DFT results

| Formula | Symmetry | System | Functional | Remark | Result |
|---|---|---|---|---|---|
| ordered Hf0.25Zr0.75O2 | R-3m, No. 166 | - | r2SCAN meta-GGA | - | enthalpy of formation -3.77 eV/atom |
| ordered AlAs0.5Sb0.5 | R3m, No. 160 | - | MACE-MPA-0 (machine-learned potential) | - | average volume per atom 26.4 Å3/atom |
| Pd6Ge2Si | P-62m, No. 189 | +2.4% biaxial strain in the (0001) plane | GGA-PBEsol | - | density of states within about 0.2 eV of the Fermi energy 0.259 states/eV per atom |
| barium zirconium sulfide | P3m1, No. 156 | - | PW91 | doubtful: it includes the strain energy of another functional's geometry | enthalpy of formation -1.64 eV/atom |
| ordered W0.5Mo0.5O3 | Cmm2, No. 35 | started as Cmm2 (form 2) | r2SCAN meta-GGA | - | mass density 5.541 g/cm³; mean distance to the closest neighbouring atom 1.774 Å; unit-cell parameter a 10.72 Å; b 10.74 Å; lattice parameter c 3.912 Å; shortest W–X distance (X any atom) 1.782 Å |
| lead titanate | Pm-3m, No. 221 | on the lattice of PbHfO3 | revPBE | doubtful | CBM effective mass 0.75 m_e |
| ordered AlSe0.5S0.5 | R3m, No. 160 | on the lattice of Ga2SeS | PBE+D3(BJ) | without LO-TO splitting | highest-frequency Γ mode without LO–TO splitting 471 cm⁻¹ |
| Na2Sb4O11 | R-3c | +2% biaxial strain in the (10-10) plane | PET-OMat-S+D3(BJ) (machine-learned potential) | - | average volume per atom 12.3 Å3/atom |